DFT results

Ni substituting for Ru at the coincidence interface of RuAl(110) with Ti-terminated TiN(111), substituting for Ru 3.3 Å from the interface plane, one solute atom per 1.64 nm², matched at 13:21 surface cells, rotated by 11.3°, TiN strained by 1.7% and -1.2% by r²SCAN (remark: not checked against measurements; an idealized interface, with no sites tried inside the TiN) -> segregation energy from a substitutional site in bulk RuAl (negative if bound) 0.02 eV
P replacing Al at the coincidence interface of RuAl(110) with O-terminated α-quartz SiO2(0001), solute on the most open Al site, one per 1.26 nm², 10:6 cell match, 0° rotation, SiO2 strain 1.1% and -1% by r²SCAN (remark: not checked against measurements; an idealized interface, with no sites tried inside the SiO2; the partner has distorted; may not be fully relaxed; the host has moments that may be an artifact; the interface was relaxed in a higher electronic state) -> segregation energy from a substitutional site in bulk RuAl (negative if bound) -0.13 eV
W substituting for Al at the coincidence interface of RuAl(110) with Ta-terminated WC-type TaN(0001), substituting for Al 3.2 Å from the interface plane, one solute atom per 1.51 nm², matched at 6:10 surface cells, rotated by 24.7°, TaN strained by 1.6% and -0.5% by r²SCAN (remark: not checked against measurements; an idealized interface, with no sites tried inside the TaN) -> segregation energy from a substitutional site in bulk RuAl (negative if bound) 0.14 eV
P on a Ru site at the Σ7 (321)[-111] symmetric tilt grain boundary of CsCl-structured RuAl, area per solute atom of 1.00 nm² by r²SCAN (remark: not checked against measurements) -> segregation energy from a substitutional site in bulk RuAl (negative if bound) (most stable site) -1.36 eV